Calculated properties

| crystal | space group | system | theory | result |
|---|---|---|---|---|
| B11 TiAg(1 0 1) surface | - | 10.8 Å thick film | r2SCAN meta-GGA | average nearest-neighbor distance ⟨dNN⟩ 2.809 Å; separation of the film's two opposite outermost atomic planes 10.19 Å; shortest interatomic contact 2.714 Å |
| monoclinic Fe-Pt-Pd compound Fe₅Pt₄Pd(1 1 0) surface | P2/m | 9.2 Å thick film | DFT (PBEsol) | average nearest-neighbor distance ⟨dNN⟩ 2.563 Å; separation of the film's two opposite outermost atomic planes 8.559 Å; shortest interatomic contact 2.479 Å |
| orthorhombic cobalt chromium arsenide (CoCrAs₂) | Pmn2₁ | (1 0 0)-oriented surface, 3.5 Å thick film | r2SCAN meta-GGA | average nearest-neighbor distance ⟨dNN⟩ 2.417 Å; separation of the film's two opposite outermost atomic planes 2.579 Å; shortest interatomic contact 2.417 Å |
| Eu2O2S | P-3m1 | (10-11) surface, 5.9 Å film | DFT (PBEsol) | average nearest-neighbor distance ⟨dNN⟩ 2.270 Å; separation of the film's two opposite outermost atomic planes 4.659 Å; shortest interatomic contact 2.115 Å |
| tetragonal Co-Pd-Ni compound CoPdNi₂(1 0 0) surface | I-4m2 | 3.6 Å thick film | DFT (PBEsol) | average nearest-neighbor distance ⟨dNN⟩ 2.389 Å; separation of the film's two opposite outermost atomic planes 2.303 Å; shortest interatomic contact 2.341 Å |
| rhombohedral NiTe (nickel(II) telluride) | R3m | free-standing 2D crystal, thickness 1 layer | r2SCAN+D3(BJ) | average nearest-neighbor distance ⟨dNN⟩ 2.474 Å; thickness excluding van der Waals radii 3.616 Å; cell length a 3.764 Å |
| hexagonal francium arsenide (Fr₃As) | P6₃/mmc | (0001)-oriented surface, 22.7 Å thick film | r2SCAN meta-GGA | average nearest-neighbor distance ⟨dNN⟩ 3.797 Å; separation of the film's two opposite outermost atomic planes 21.39 Å; shortest interatomic contact 3.748 Å |
| CeIrSb | Pnma | (010) surface, 6.8 Å film | r2SCAN meta-GGA | average nearest-neighbor distance ⟨dNN⟩ 2.637 Å; separation of the film's two opposite outermost atomic planes 5.030 Å; shortest interatomic contact 2.491 Å |
| monoclinic Mn-Ga-Al compound Mn₄GaAl₅(1 0 0) surface | C2/m | 17.7 Å thick film | r2SCAN meta-GGA | average nearest-neighbor distance ⟨dNN⟩ 2.555 Å; separation of the film's two opposite outermost atomic planes 16.51 Å; shortest interatomic contact 2.507 Å |
| orthorhombic Hf-Au-Ga compound HfAu₄Ga(1 0 0) surface | Cmmm | 9.8 Å thick film | r2SCAN meta-GGA | average nearest-neighbor distance ⟨dNN⟩ 2.796 Å; separation of the film's two opposite outermost atomic planes 7.606 Å; shortest interatomic contact 2.782 Å |
| trigonal Co-Ni-Cu compound CoNi₃Cu₂(11-20) surface | P3m1 | 7.4 Å thick film | r2SCAN meta-GGA | average nearest-neighbor distance ⟨dNN⟩ 2.383 Å; separation of the film's two opposite outermost atomic planes 6.185 Å; shortest interatomic contact 2.334 Å |
| tetragonal Nb-Ni-Al compound NbNi₄Al₅(1 1 0) surface | P4/mmm | 8.1 Å thick film | r2SCAN meta-GGA | average nearest-neighbor distance ⟨dNN⟩ 2.459 Å; separation of the film's two opposite outermost atomic planes 6.219 Å; shortest interatomic contact 2.372 Å |
| hexagonal barium calcium sulfide (BaCaS₂) | P6₃/mmc | (11-20)-oriented surface, 10.4 Å thick film | HSE06 hybrid DFT | average nearest-neighbor distance ⟨dNN⟩ 2.824 Å; separation of the film's two opposite outermost atomic planes 8.748 Å; shortest interatomic contact 2.711 Å |
| monoclinic Cu₂HfS₂Se(0 0 1) surface | C2/m | 13.3 Å thick film | HSE06 hybrid DFT | average nearest-neighbor distance ⟨dNN⟩ 2.348 Å; separation of the film's two opposite outermost atomic planes 12.26 Å; shortest interatomic contact 2.280 Å |
| trigonal gallium aluminum arsenide (Ga₂AlAs₃) | P31m | (10-10)-oriented surface, 6.0 Å thick film | HSE06 hybrid DFT | average nearest-neighbor distance ⟨dNN⟩ 2.436 Å; separation of the film's two opposite outermost atomic planes 4.434 Å; shortest interatomic contact 2.412 Å |
| 3R-cuprous aluminate(11-20) surface | - | 10.0 Å thick film | HSE06 hybrid DFT | average nearest-neighbor distance ⟨dNN⟩ 1.835 Å; separation of the film's two opposite outermost atomic planes 8.711 Å; shortest interatomic contact 1.756 Å |